When an O atom (bonded to 2 In and 2 Zn; 3.37 Å from the defect) at interstitial H (charge +1; as a hydroxyl; nearest metals Zn at 2.5 Å, In at 2.6 Å, In at 2.6 Å, Zn at 2.6 Å and Zn at 2.9 Å) in amorphous indium-zinc oxide (1:1 In:Zn) is calculated with DFT (r2SCAN) (remark: such values missed their lab check; a learned potential made the glass; includes a lasting rearrangement of the glass), the ¹⁷O quadrupole coupling C_Q (eQV_zz/h) is 1.45 MHz and the quadrupole asymmetry parameter η is 0.72.

When an O atom (bonded to 1 In and 2 Ga; 3.02 Å from the defect) at interstitial H (charge -1; as a hydroxyl; nearest metals Ga at 2.5 Å, Zn at 2.5 Å, Ga at 2.9 Å, Zn at 2.9 Å and Zn at 3.2 Å) in low-density a-InGaZnO₄ (ρ = 4.75 g/cm³) is calculated with LAK on r2SCAN geometries (remark: such values missed their lab check; a learned potential made the glass; metals trap two of the electrons, and in HSE06 such forms are almost never as stable as charge +1; includes a lasting rearrangement of the glass), the ¹⁷O quadrupole coupling C_Q (eQV_zz/h) is 4.93 MHz.

We ran DFT (r2SCAN) on an O atom (bonded to 2 Ga and 1 Zn at 1.85 to 2.03 Å) in amorphous Ga-Zn oxide (Ga:Zn = 1:1) (defect-free, quenched sample 1) (remark: such values missed their lab check; a learned potential made the glass) and found that its ¹⁷O quadrupole coupling C_Q (eQV_zz/h) is 6.65 MHz and its quadrupole asymmetry parameter η is 0.37.

When an O atom (bonded to 2 Ga and 1 Zn; 2.87 Å from the defect) at interstitial H (charge -1; as a hydroxyl; nearest metals Zn at 2.5 Å, Zn at 2.6 Å, Zn at 2.7 Å, Ga at 2.8 Å and Ga at 2.8 Å) in amorphous oxide with a metal composition of In:Ga:Zn = 1:3:6 is calculated with HSE06 on r2SCAN geometries (remark: such values missed their lab check; a learned potential made the glass; metals trap two of the electrons, and in HSE06 such forms are almost never as stable as charge +1; the sign means little, as η is near 1), the ¹⁷O quadrupole coupling C_Q (eQV_zz/h) is 5.51 MHz.

When an O atom (bonded to 1 In, 1 Ga and 1 Zn; 3.97 Å from the defect) at interstitial H (charge -1; as H on metal; nearest metals In at 2.0 Å, Ga at 2.1 Å, In at 2.2 Å, Ga at 2.6 Å and Ga at 3.0 Å) in amorphous oxide with a metal composition of In:Ga:Zn = 2:2:1 is calculated with HSE06 on r2SCAN geometries (remark: such values missed their lab check; a learned potential made the glass; usually not the lowest form at this charge), the ¹⁷O quadrupole coupling C_Q (eQV_zz/h) is 4.87 MHz.

We ran DFT (r2SCAN) on an O atom (bonded to 3 In; 3.69 Å from the defect) at an O vacancy (charge 0; the missing O was bonded to 3 In; nearest metals In at 1.4 Å, In at 2.1 Å, In at 2.2 Å, In at 3.2 Å and In at 3.6 Å) in amorphous In-Ga-Zn oxide (In:Ga:Zn = 10:1:1) (remark: such values missed their lab check; a learned potential made the glass) and found that its ¹⁷O quadrupole coupling C_Q (eQV_zz/h) is 4.27 MHz and its quadrupole asymmetry parameter η is 0.24.

We ran LAK on r2SCAN geometries on an O atom (bonded to 1 In and 2 Ga; 2.81 Å from the defect) at an O vacancy (charge +2; the missing O was bonded to 2 In and 1 Ga; nearest metals In at 2.4 Å, Ga at 2.6 Å, Ga at 2.8 Å, In at 3.0 Å and Ga at 3.2 Å) in amorphous oxide with a metal composition of In:Ga:Zn = 1:2:1 (remark: such values missed their lab check; a learned potential made the glass) and found that its ¹⁷O quadrupole coupling C_Q (eQV_zz/h) is 4.42 MHz.

When an O atom (of a hydroxyl; neighbours Ga at 1.94 Å (which has 5 O), In at 2.26 Å (7 O); H at 0.975 Å; 0.97 Å from the defect) at interstitial H (charge -1; as a hydroxyl; nearest metals Ga at 2.4 Å, In at 2.6 Å, Zn at 2.7 Å, In at 2.7 Å and In at 2.9 Å) in amorphous oxide with a metal composition of In:Ga:Zn = 3:1:2 is calculated with HSE06 on r2SCAN geometries (remark: such values missed their lab check; a learned potential made the glass; metals trap two of the electrons, and in HSE06 such forms are almost never as stable as charge +1; includes a lasting rearrangement of the glass), the ¹⁷O quadrupole coupling C_Q (eQV_zz/h) is -6.48 MHz and the quadrupole asymmetry parameter η is 0.88.

When an O atom (bonded to 2 In and 2 Ga; to 1 In, 1 Ga and 1 Zn without the defect; 2.94 Å from the defect) at an O vacancy holding one H (charge -1; as H on metal; the missing O was bonded to 2 In, 1 Ga and 1 Zn; nearest metals In at 1.5 Å, In at 1.8 Å, In at 2.6 Å, In at 2.8 Å and Ga at 3.4 Å) in amorphous oxide with a metal composition of In:Ga:Zn = 2:3:1 is calculated with HSE06 on r2SCAN geometries (remark: such values missed their lab check; a learned potential made the glass; metals trap two of the electrons, and in HSE06 such forms are almost never as stable as charge +1), the ¹⁷O quadrupole coupling C_Q (eQV_zz/h) is 3.85 MHz.

We ran DFT (r2SCAN) on an O atom (bonded to 1 Ga and 2 Zn; 3.30 Å from the defect) at interstitial H (charge -1; as a hydroxyl; nearest metals Zn at 2.2 Å, Zn at 2.4 Å, Zn at 2.4 Å, Ga at 2.6 Å and In at 2.9 Å) in amorphous In-Ga-Zn oxide (In:Ga:Zn = 1:1:4) (remark: such values missed their lab check; a learned potential made the glass; it may ionize in a larger cell; metals trap two of the electrons, and in HSE06 such forms are almost never as stable as charge +1; the sign means little, as η is near 1) and found that its ¹⁷O quadrupole coupling C_Q (eQV_zz/h) is 3.86 MHz and its quadrupole asymmetry parameter η is 0.96.

When an O atom (bonded to 3 Ga; 2.68 Å from the defect) at an O vacancy holding two H (charge 0; as two H on metals; the missing O was bonded to 4 Ga; nearest metals Ga at 1.8 Å, Ga at 2.1 Å, Ga at 2.2 Å, Ga at 2.3 Å and Ga at 3.2 Å) in amorphous Ga2O3 is calculated with DFT (r2SCAN) (remark: such values missed their lab check; a learned potential made the glass), the ¹⁷O quadrupole coupling C_Q (eQV_zz/h) is 6.27 MHz and the quadrupole asymmetry parameter η is 0.33.

When an O atom (bonded to 4 In; 3.49 Å from the defect) at an O vacancy (charge 0; the missing O was bonded to 3 In and 1 Ga; nearest metals Ga at 1.6 Å, In at 1.9 Å, In at 2.4 Å, In at 2.5 Å and In at 3.7 Å) in amorphous indium-gallium oxide (3:1 In:Ga) is calculated with HSE06 on r2SCAN geometries (remark: such values missed their lab check; a learned potential made the glass), the ¹⁷O quadrupole coupling C_Q (eQV_zz/h) is 1.72 MHz.